HSE06 hybrid DFT predicts that Hf2Ti2O in P-3m1 has a bulk elastic modulus of 146 GPa.
PET-OMat-S (machine-learned potential) gives PtAl₄Si (platinum aluminum silicide) in P4/mmm a bulk elastic modulus of 91 GPa.
PET-MAD-S 1.6 (machine-learned potential) predicts that Cd₄MgS₂Te₃ in R3m has a bulk elastic modulus of 43 GPa.
DFT (PBEsol) gives LiCuInAlTe4 in I-4 a bulk elastic modulus of 39 GPa.
PET-OMAD-S (machine-learned potential) predicts that Hf3ZrN4 in Pmm2 has a bulk elastic modulus of 242 GPa.
r2SCAN meta-GGA predicts that LaSF in P4/nmm has a bulk elastic modulus of 99 GPa.
r2SCAN meta-GGA gives Sr2Pd3Ge in R-3m a bulk elastic modulus of 84 GPa.
PET-OMAD-S (machine-learned potential) predicts that Ca₃NF₃ in Pm3̄m has a bulk elastic modulus of 77 GPa.
SevenNet-l3i5 (machine-learned potential) gives Al₂PAsO₈ in Cmmm a bulk elastic modulus of 217 GPa.
r2SCAN meta-GGA predicts that Sr2AlVO6 in Fm-3m has a bulk elastic modulus of 191 GPa.
PET-MAD-S 1.6 (machine-learned potential) predicts that Sn₂PbSi (tin lead silicide) in C2 has a bulk elastic modulus of 45 GPa.
HSE06 hybrid DFT gives AuAl3P4 in P3m1 a bulk elastic modulus of 90 GPa.